DFT results

Crystal & Space group & Method & Atomic volume [Å^3/atom] \\
\hline
Y4P3 & R-3m & r2SCAN+rVV10 & 24.9 \\
CuFeCl4 & I-4 & DFT (r2SCAN) & 25.2 \\